formula, space group, measured, functional, result
rhombohedral CsFr2Te2, R-3m, -, r2SCAN+rVV10, ρ_calc 5.35 g/cm3; energy relative to competing phases 39 meV atom⁻¹
orthorhombic Sn2GaLa2, Pbam, -, r2SCAN, ρ_calc 6.75 g/cm3; energy relative to competing phases 59 meV atom⁻¹; cohesive energy of the solid 4.23 eV/atom; Fermi-level density of states 0.38 per eV per atom
GaCr2N MAX phase, -, "density 6.82 g/cm³ (hexagonal, calculated from lattice parameters)", r2SCAN, ρ_calc 6.70 g/cm3; energy relative to competing phases 32 meV atom⁻¹; cohesive energy of the solid 4.11 eV/atom; Fermi-level density of states 0.48 per eV per atom
tetragonal TlCd2Rh2, P4/mmm, -, r2SCAN, ρ_calc 10.82 g/cm3; energy relative to competing phases 45 meV atom⁻¹; cohesive energy of the solid 3.12 eV/atom; Fermi-level density of states 0.41 per eV per atom
trigonal germanium arsenide (GeAs), P3m1, "GeAs (tetragonal high-pressure phase (distorted NaCl), quenched, I4mm): density 6.1 g/cm³ (X-ray density)", r2SCAN+D4, ρ_calc 5.18 g/cm3; energy relative to competing phases 174 meV atom⁻¹; Fermi-level density of states 0.31 per eV per atom
monoclinic SnMnNa2Te4, C2, -, r2SCAN+rVV10, ρ_calc 4.67 g/cm3; energy relative to competing phases 30 meV atom⁻¹; cohesive energy of the solid 3.03 eV/atom
trigonal sodium bisulfide (NaHS), P3_112, "NaHS (rhombohedral, R-3m): density 1.79 g/cm³", r2SCAN, ρ_calc 1.61 g/cm3; cohesive energy of the solid 2.92 eV/atom
rhombohedral GePOBr7, R3, -, r2SCAN+D4, ρ_calc 3.29 g/cm3; energy relative to competing phases 25 meV atom⁻¹
monoclinic chromium thiophosphate (CrPS4), C2/m, CrPS4 (C2): density 2.88 g/cm³ (directly measured density), r2SCAN+rVV10, ρ_calc 2.89 g/cm3; energy relative to competing phases -61 meV atom⁻¹; cohesive energy of the solid 3.89 eV/atom
orthorhombic MnMgSr2O5, Amm2, -, r2SCAN+U, ρ_calc 4.44 g/cm3
trigonal EuSrP2O6, P3m1, -, r2SCAN, ρ_calc 4.72 g/cm3; energy relative to competing phases 183 meV atom⁻¹; cohesive energy of the solid 5.55 eV/atom
orthorhombic MgPH2Br, P222_1, -, r2SCAN, ρ_calc 2.01 g/cm3; energy relative to competing phases 25 meV atom⁻¹; cohesive energy of the solid 2.87 eV/atom
cubic Os2ReLi, Fm-3m, -, r2SCAN, ρ_calc 17.70 g/cm3; energy relative to competing phases 149 meV atom⁻¹; cohesive energy of the solid 6.26 eV/atom; Fermi-level density of states 0.26 per eV per atom
monoclinic OsSbP, P2_1/c, -, r2SCAN+rVV10, ρ_calc 10.62 g/cm3; energy relative to competing phases 75 meV atom⁻¹; cohesive energy of the solid 5.24 eV/atom
BeCoSiO4, I212121, -, r2SCAN, ρ_calc 3.99 g/cm3; energy relative to competing phases 98 meV atom⁻¹; cohesive energy of the solid 5.90 eV/atom
rhombohedral PdFeF6, R-3, -, r2SCAN, ρ_calc 4.53 g/cm3; energy relative to competing phases 38 meV atom⁻¹; cohesive energy of the solid 3.77 eV/atom
monoclinic BiAg2TeI3, Cm, -, r2SCAN+rVV10, ρ_calc 6.19 g/cm3; energy relative to competing phases 54 meV atom⁻¹; cohesive energy of the solid 2.53 eV/atom
monoclinic NaBiS2O8, C2/m, -, r2SCAN, ρ_calc 4.11 g/cm3; energy relative to competing phases 32 meV atom⁻¹; cohesive energy of the solid 4.28 eV/atom
monoclinic Si5O7Cl6, C2, -, r2SCAN, ρ_calc 1.93 g/cm3; energy relative to competing phases 11 meV atom⁻¹; cohesive energy of the solid 5.19 eV/atom
orthorhombic PtRb2Te2, Immm, -, r2SCAN+rVV10, ρ_calc 6.01 g/cm3; energy relative to competing phases -53 meV atom⁻¹; cohesive energy of the solid 3.50 eV/atom
orthorhombic ThCuKS3, Cmcm, -, r2SCAN, ρ_calc 4.75 g/cm3; energy relative to competing phases -28 meV atom⁻¹; cohesive energy of the solid 4.94 eV/atom
MnZrO3, R3c, -, r2SCAN, ρ_calc 5.32 g/cm3; energy relative to competing phases 42 meV atom⁻¹; cohesive energy of the solid 6.45 eV/atom
rhombohedral RuGaNi3ZnO8, R3m, -, r2SCAN+U, ρ_calc 6.13 g/cm3
NaCuMnS2, Fdd2, -, r2SCAN, ρ_calc 3.53 g/cm3; cohesive energy of the solid 3.73 eV/atom